DFT results

PBEsol gives the (110) surface of FeCoO2 (P4/mmm) (8.5 Å film) (remark: not the ground state) a mean nearest-neighbour distance of 2.058 Å, a distance between the top and bottom atomic planes of the slab of 6.573 Å and a minimum distance between any two atoms of 2.024 Å.
LDA predicts that rhombohedral Hg2AsI(11-20) surface (R3m) (4.4 Å slab) has a mean nearest-neighbour distance of 2.570 Å, a distance between the top and bottom atomic planes of the slab of 3.184 Å and a minimum distance between any two atoms of 2.489 Å.
PBEsol predicts that the (100) surface of BiTaTe4 (Pmn21) (3.9 Å film) has a mean nearest-neighbour distance of 2.668 Å, a distance between the top and bottom atomic planes of the slab of 3.022 Å and a minimum distance between any two atoms of 2.604 Å.
PBE gives tetragonal TiNbO4(100) surface (I-4m2) (5.9 Å slab) a mean nearest-neighbour distance of 1.910 Å, a distance between the top and bottom atomic planes of the slab of 4.785 Å and a minimum distance between any two atoms of 1.809 Å.
rev-vdW-DF2 predicts that a freestanding sheet of monoclinic AuTlI4 (P2_1/c) (1 ML) has a mean nearest-neighbour distance of 2.820 Å, a thickness t measured between outermost atomic centres of 3.788 Å, an a-axis length of 4.465 Å and a b lattice parameter of 7.833 Å.
PBEsol gives the (110) surface of HfNiSi (F-43m) (10.1 Å film) a mean nearest-neighbour distance of 2.412 Å, a distance between the top and bottom atomic planes of the slab of 8.190 Å and a minimum distance between any two atoms of 2.344 Å.
PBEsol gives fcc Pd(111) surface (17.9 Å slab) a mean nearest-neighbour distance of 2.735 Å, a distance between the top and bottom atomic planes of the slab of 15.64 Å and a minimum distance between any two atoms of 2.732 Å.
PBEsol predicts that the (100) surface of T′-La2CuO4 (I4/mmm) (5.9 Å film) has a mean nearest-neighbour distance of 2.130 Å, a distance between the top and bottom atomic planes of the slab of 4.033 Å and a minimum distance between any two atoms of 1.874 Å.
PBEsol predicts that orthorhombic In4GaP5(100) surface (Imm2) (8.2 Å slab) has a mean nearest-neighbour distance of 2.451 Å, a distance between the top and bottom atomic planes of the slab of 6.784 Å and a minimum distance between any two atoms of 2.323 Å.
PBEsol predicts that MnP-type PdGe(001) surface (9.3 Å slab) has a mean nearest-neighbour distance of 2.484 Å, a distance between the top and bottom atomic planes of the slab of 8.207 Å and a minimum distance between any two atoms of 2.472 Å.
PBE predicts that monoclinic GaAlN2(010) surface (Cm) (6.3 Å slab) has a mean nearest-neighbour distance of 1.854 Å, a distance between the top and bottom atomic planes of the slab of 4.844 Å and a minimum distance between any two atoms of 1.797 Å.
PBEsol gives the (100) surface of TiTaGeSi3 (C2) (8.4 Å film) a mean nearest-neighbour distance of 2.564 Å, a distance between the top and bottom atomic planes of the slab of 6.834 Å and a minimum distance between any two atoms of 2.497 Å.